Relaxed structures from a DFT study of these cases:
- solid Ti(C17H29)(C7H7) (C17H29 has SMILES CC(C)(C)c1cc(C(C)(C)C)[c-](C(C)(C)C)c1, C7H7 has SMILES C1=CC=C[CH-]C=C1); molecular crystal, hypothetical packing copied from the Zr analogue
- gaseous Ti(C17H29)(C7H7) (C17H29 has SMILES CC(C)(C)c1cc(C(C)(C)C)[c-](C(C)(C)C)c1, C7H7 has SMILES C1=CC=C[CH-]C=C1); hypothetical packing copied from the Zr analogue

They can include metastable forms, forms that only their symmetry keeps from distorting, and reference structures, such as a clean host or a free molecule. Many lattices were held, and may come from another functional.

A free molecule (24 C, 36 H and 1 Ti atoms), relaxed in rev-vdW-DF2:
61
pbc="F F F"
H 3.634 -1.315 -1.239
H 3.5 -2.362 -2.667
H 2.538 -2.721 -1.207
H 1.634 0.757 -3.648
H 3.049 -0.269 -4.021
H 3.042 0.756 -2.557
H 0.497 -2.75 -2.83
H 1.533 -2.245 -4.191
H 0.096 -1.289 -3.767
H 3.079 1.366 1.664
H 2.397 -0.01 2.583
H 2.584 1.578 3.359
H -0.038 3.46 1.603
H 1.576 3.258 0.882
H 1.401 3.519 2.64
H -1.062 1.316 3.008
H 0.28 1.843 4.049
H 0.16 0.144 3.535
H -1.84 2.72 1.781
H -2.772 1.204 1.651
H -3.421 2.725 0.99
H -2.362 3.837 -0.993
H -1.111 2.986 -1.942
H -0.698 3.702 -0.368
H -3.289 0.222 -0.709
H -2.712 1.097 -2.151
H -3.884 1.865 -1.071
H -1.715 -1.179 3.099
H -3.317 -1.178 1.366
H 0.442 -2.157 3.126
H -3.165 -2.171 -0.785
H 1.524 -3.384 1.414
H -1.387 -3.416 -1.704
H 0.694 -3.971 -0.727
H 2.404 -0.36 0.416
H -0.955 0.091 -2.272
C 2.929 -1.911 -1.84
C 2.418 0.123 -3.206
C 0.925 -1.88 -3.348
C 2.327 1.076 2.414
C 0.956 3.023 1.762
C 0.005 1.182 3.21
C -2.501 2.136 1.131
C -1.485 3.173 -0.923
C -3 1.209 -1.096
C 1.794 -1.041 -2.4
C 0.902 1.497 1.997
C -1.879 1.841 -0.241
C -1.475 -1.812 2.244
C -2.442 -1.809 1.195
C -0.178 -2.404 2.262
C -2.356 -2.411 -0.093
C 0.474 -3.146 1.233
C -1.281 -3.163 -0.648
C -0.023 -3.49 -0.06
C 1.453 -0.042 0.001
C -0.306 0.188 -1.405
C 0.979 -0.404 -1.287
C 0.506 0.798 0.678
C -0.63 0.94 -0.224
Ti -0.446 -1.345 0.326

A free molecule (24 C, 36 H and 1 Ti atoms, net moment 2 μB), relaxed in rev-vdW-DF2:
61
pbc="F F F"
H 3.645 -1.331 -1.235
H 3.485 -2.4 -2.645
H 2.502 -2.699 -1.184
H 1.713 0.753 -3.697
H 3.089 -0.329 -4.059
H 3.13 0.727 -2.617
H 0.445 -2.68 -2.778
H 1.513 -2.288 -4.152
H 0.122 -1.245 -3.782
H 3.098 1.512 1.637
H 2.469 0.097 2.534
H 2.601 1.676 3.338
H -0.095 3.495 1.637
H 1.541 3.389 0.948
H 1.315 3.572 2.71
H -1.041 1.269 2.964
H 0.283 1.756 4.047
H 0.208 0.092 3.418
H -1.851 2.71 1.786
H -2.754 1.183 1.605
H -3.424 2.71 0.979
H -2.388 3.876 -0.986
H -1.105 3.073 -1.935
H -0.727 3.776 -0.347
H -3.206 0.223 -0.765
H -2.668 1.157 -2.187
H -3.867 1.851 -1.083
H -1.751 -1.355 3.191
H -3.348 -1.268 1.467
H 0.428 -2.304 3.15
H -3.238 -2.241 -0.708
H 1.424 -3.614 1.451
H -1.512 -3.532 -1.645
H 0.607 -4.066 -0.72
H 2.463 -0.254 0.378
H -0.909 0.149 -2.302
C 2.925 -1.914 -1.83
C 2.479 0.101 -3.247
C 0.919 -1.856 -3.331
C 2.36 1.182 2.384
C 0.911 3.093 1.803
C 0.028 1.147 3.163
C -2.494 2.133 1.113
C -1.494 3.234 -0.917
C -2.957 1.232 -1.128
C 1.82 -1.019 -2.41
C 0.92 1.559 1.974
C -1.855 1.881 -0.261
C -1.505 -1.921 2.287
C -2.448 -1.855 1.261
C -0.181 -2.476 2.259
C -2.386 -2.451 -0.056
C 0.4 -3.281 1.252
C -1.366 -3.224 -0.605
C -0.074 -3.531 -0.055
C 1.499 0.039 -0.029
C -0.267 0.241 -1.429
C 1.02 -0.344 -1.308
C 0.551 0.879 0.641
C -0.592 1.001 -0.252
Ti -0.411 -1.294 0.31

The crystal (Ti(C17H29)(C7H7)), relaxed in rev-vdW-DF2 with the lattice free:
{"group": "P2_1/c", "cell": {"a": 9.948, "b": 20.604, "c": 12.822, "beta": 129.09}, "sites": [["C", "4e", 0.0016, 0.5821, 0.3248], ["C", "4e", 0.0276, 0.6184, 0.5221], ["C", "4e", 0.0447, 0.1984, 0.1554], ["C", "4e", 0.0728, 0.1289, 0.129], ["C", "4e", 0.1057, 0.6027, 0.9354], ["C", "4e", 0.2442, 0.5283, 0.2336], ["C", "4e", 0.2638, 0.1128, 0.2086], ["C", "4e", 0.2792, 0.6054, 0.9617], ["C", "4e", 0.2825, 0.6704, 0.904], ["C", "4e", 0.2848, 0.5515, 0.8807], ["C", "4e", 0.2987, 0.0466, 0.6095], ["C", "4e", 0.3007, 0.2378, 0.0407], ["C", "4e", 0.3023, 0.7327, 0.1925], ["C", "4e", 0.3045, 0.6913, 0.2828], ["C", "4e", 0.335, 0.0672, 0.1722], ["C", "4e", 0.3764, 0.1947, 0.0034], ["C", "4e", 0.382, 0.2296, 0.6656], ["C", "4e", 0.3833, 0.5024, 0.2264], ["C", "4e", 0.4029, 0.1323, 0.3422], ["C", "4e", 0.4409, 0.5986, 0.1097], ["C", "4e", 0.4418, 0.732, 0.7155], ["C", "4e", 0.4471, 0.6746, 0.4179], ["C", "4e", 0.4846, 0.5562, 0.2179], ["C", "4e", 0.4905, 0.5377, 0.6444], ["H", "4e", 0.0007, 0.1109, 0.6727], ["H", "4e", 0.0141, 0.0311, 0.1587], ["H", "4e", 0.0253, 0.5668, 0.5442], ["H", "4e", 0.0273, 0.1472, 0.9404], ["H", "4e", 0.0639, 0.0884, 0.283], ["H", "4e", 0.0817, 0.5557, 0.9612], ["H", "4e", 0.0821, 0.2347, 0.115], ["H", "4e", 0.0929, 0.7056, 0.3923], ["H", "4e", 0.0983, 0.6407, 0.992], ["H", "4e", 0.1206, 0.2078, 0.2638], ["H", "4e", 0.1409, 0.5917, 0.3823], ["H", "4e", 0.1462, 0.5583, 0.1466], ["H", "4e", 0.1596, 0.2419, 0.9685], ["H", "4e", 0.161, 0.6762, 0.8005], ["H", "4e", 0.1643, 0.6326, 0.5795], ["H", "4e", 0.1744, 0.5573, 0.773], ["H", "4e", 0.1776, 0.0127, 0.739], ["H", "4e", 0.181, 0.7336, 0.0895], ["H", "4e", 0.1844, 0.665, 0.2391], ["H", "4e", 0.1942, 0.0252, 0.5117], ["H", "4e", 0.2417, 0.0866, 0.6274], ["H", "4e", 0.2622, 0.0434, 0.0748], ["H", "4e", 0.2804, 0.5024, 0.9114], ["H", "4e", 0.2855, 0.1699, 0.907], ["H", "4e", 0.2946, 0.2044, 0.6763], ["H", "4e", 0.2953, 0.712, 0.9635], ["H", "4e", 0.3053, 0.5577, 0.3246], ["H", "4e", 0.3886, 0.6728, 0.8987], ["H", "4e", 0.389, 0.5608, 0.6423], ["H", "4e", 0.3934, 0.168, 0.4], ["H", "4e", 0.3944, 0.0681, 0.6029], ["H", "4e", 0.4044, 0.5554, 0.8931], ["H", "4e", 0.4151, 0.7091, 0.6271], ["H", "4e", 0.4215, 0.6368, 0.463], ["H", "4e", 0.4283, 0.5081, 0.5529], ["H", "4e", 0.4352, 0.0764, 0.8586], ["Ti", "4e", 0.4699, 0.167, 0.2078]]}
